Computed values

ScZrGa$_2$Ge$_2$(010) [Amm2, No. 38], 3.9 Å thick film
functional: r2SCAN meta-GGA
remark: doubtful
electronic density of states near the Fermi level (within about 0.2 eV): 0.516 states/eV per atom

AuSn4, (001) film, about 10 Å thick, with Bi for the outermost Sn
functional: DFT (PBEsol)
remark: doubtful
electronic density of states near the Fermi level (within about 0.2 eV): 0.375 states/eV per atom

InAuNiSn [P3m1, No. 156]
functional: DFT (PBE)
electronic density of states near the Fermi level (within about 0.2 eV): 0.495 states/eV per atom
average band velocity magnitude at E$_F$: 7.698 10⁵ m/s

SrAl$_4$(100) [I4/mmm, No. 139], 8.9 Å thick film
functional: PBE+D3(BJ)
remark: doubtful
electronic density of states near the Fermi level (within about 0.2 eV): 0.415 states/eV per atom

B2 MnPd(110), 13.0 Å thick film
functional: LDA (VWN)
remark: not the ground state
electronic density of states near the Fermi level (within about 0.2 eV): 0.539 states/eV per atom
spin polarisation of the electronic states near the Fermi level: -39.97 %
maximum spin magnetic moment on a single atom: 3.969 μB

FeB-type TiSi [Pnma, No. 62]
functional: PBE+D2
electronic density of states near the Fermi level (within about 0.2 eV): 0.298 states/eV per atom

NbMo [Cmmm]
functional: optB88-vdW
electronic density of states near the Fermi level (within about 0.2 eV): 0.624 states/eV per atom
average band velocity magnitude at E$_F$: 7.619 10⁵ m/s

ZrTi4N5 [C2/m], (100) surface, 4.4 Å film
functional: BLYP
electronic density of states near the Fermi level (within about 0.2 eV): 0.505 states/eV per atom